DFT results

monoclinic ordered InP0.4As0.4Sb0.2 [Cm], Sn-for-In substitution (next to 2 As and 2 P), 1 out of 15 by HSE (remark: doubtful: it includes the strain energy of another functional's geometry) => ΔE_sub 1.4 eV
tetragonal Sr2Cu3Ga4Ge [P-4m2], Al-for-Ge substitution, 1 out of 4 by HSE => ΔE_sub -0.1 eV
Sr5Al6 [P-6m2], Hf substituting for Sr (14-fold site), 1 in 20 by GGA-PBEsol => ΔE_sub 0.6 eV
PbTiO3 [C2/c], Sb substituting for Pb (site 2 of 2), 1 in 8 by GGA-PBEsol => ΔE_sub 1.4 eV
cubic AgInSn [F-43m], Ga-for-In substitution, 1 out of 8 by GGA-PBEsol => ΔE_sub 0.2 eV
cubic Sc3GaO [Pm-3m], F-for-O substitution, 1 out of 7 by HSE => ΔE_sub 2.8 eV
Fe2Si [P-3m1], Nb substituting for Fe (next to 2 Fe and 6 Si), 1 in 24 by GGA-PBEsol => ΔE_sub 1.5 eV
6H-BaFeO3 [P63/mmc], Ta-for-Fe substitution (site 2 of 2), 1 out of 6 by r²SCAN (remark: doubtful: it includes the strain energy of another functional's geometry) => ΔE_sub -6.3 eV